We ran DFT (r2SCAN) on KLi2Ba2H5Cl2 [I4/mmm] and found that its ρ is 3.06 g/cm3, its signed distance to the hull of all other phases (positive above) is 68 meV per atom and its E<sub>coh</sub> is 2.97 eV atom⁻¹. When Ag<sub>3</sub>TaS<sub>4</sub> [P-43m] is calculated with DFT (r2SCAN), the ρ is 4.67 g/cm3, the signed distance to the hull of all other phases (positive above) is -19 meV per atom and the E<sub>coh</sub> is 4.10 eV atom⁻¹. When Ba4Tb8Rh14Ir9 [P2/m] is calculated with DFT (r2SCAN), the ρ is 12.51 g/cm3, the signed distance to the hull of all other phases (positive above) is 106 meV per atom and the density of states at the Fermi level is 0.67 per eV per atom. We ran r²SCAN+U on Ba3HgMn2(SO4)6 [P312] and found that its ρ is 4.14 g/cm3 and its signed distance to the hull of all other phases (positive above) is 28 meV per atom. We ran DFT (r2SCAN) on LaScSiS [Cmcm] and found that its ρ is 4.62 g/cm3, its signed distance to the hull of all other phases (positive above) is 69 meV per atom, its E<sub>coh</sub> is 5.48 eV atom⁻¹ and its density of states at the Fermi level is 0.55 per eV per atom. We ran DFT (r2SCAN) on Ba<sub>2</sub>CeNbN<sub>4</sub> [P4/nmm] and found that its ρ is 6.18 g/cm3, its signed distance to the hull of all other phases (positive above) is 94 meV per atom, its E<sub>coh</sub> is 5.48 eV atom⁻¹ and its density of states at the Fermi level is 0.17 per eV per atom. We ran DFT-PBEsol on SrScHf<sub>2</sub>N<sub>4</sub> [R-3m] and found that its ρ is 9.04 g/cm3, its signed distance to the hull of all other phases (positive above) is -4 meV per atom and its density of states at the Fermi level is 0.16 per eV per atom. We ran DFT (r2SCAN) on W<sub>5</sub>Ge<sub>3</sub> [P4/mmm] and found that its ρ is 14.28 g/cm3, its signed distance to the hull of all other phases (positive above) is 275 meV per atom, its E<sub>coh</sub> is 6.16 eV atom⁻¹ and its density of states at the Fermi level is 0.48 per eV per atom. When LaPd<sub>5</sub> [P6/mmm] is calculated with DFT (r2SCAN), the ρ is 10.08 g/cm3, the signed distance to the hull of all other phases (positive above) is -36 meV per atom, the E<sub>coh</sub> is 4.67 eV atom⁻¹ and the density of states at the Fermi level is 0.99 per eV per atom. We ran r²SCAN+rVV10 on Tl<sub>2</sub>CaTe<sub>2</sub> [P-3m1] and found that its ρ is 6.64 g/cm3, its signed distance to the hull of all other phases (positive above) is 48 meV per atom and its E<sub>coh</sub> is 3.30 eV atom⁻¹. When Ni<sub>7</sub>Si<sub>16</sub>H [R3m] (nonmagnetic calculation) is calculated with DFT (r2SCAN), the ρ is 4.60 g/cm3, the E<sub>coh</sub> is 4.77 eV atom⁻¹ and the density of states at the Fermi level is 0.269 per eV per atom. When Na<sub>3</sub>GaO<sub>3</sub> [C2/m] is calculated with DFT (r2SCAN), the ρ is 3.31 g/cm3 and the E<sub>coh</sub> is 3.87 eV atom⁻¹. We ran r²SCAN+rVV10 on ZnAl<sub>2</sub>GeSb<sub>4</sub> [I-42m] and found that its ρ is 4.92 g/cm3 and its E<sub>coh</sub> is 3.17 eV atom⁻¹. We ran r²SCAN+rVV10 on Zn<sub>5</sub>S<sub>3</sub>F<sub>4</sub> [P2<sub>1</sub>2<sub>1</sub>2] and found that its ρ is 4.57 g/cm3, its signed distance to the hull of all other phases (positive above) is 36 meV per atom and its E<sub>coh</sub> is 3.53 eV atom⁻¹. We ran DFT (r2SCAN) on Sr<sub>3</sub>Lu<sub>2</sub>Si<sub>3</sub>O<sub>12</sub> [Ia-3d] and found that its ρ is 5.68 g/cm3, its signed distance to the hull of all other phases (positive above) is 2 meV per atom and its E<sub>coh</sub> is 6.50 eV atom⁻¹. When Sr<sub>3</sub>Ru<sub>4</sub>O<sub>16</sub> [P-4] is calculated with DFT (r2SCAN), the ρ is 4.33 g/cm3, the signed distance to the hull of all other phases (positive above) is 47 meV per atom, the E<sub>coh</sub> is 4.86 eV atom⁻¹ and the density of states at the Fermi level is 0.33 per eV per atom.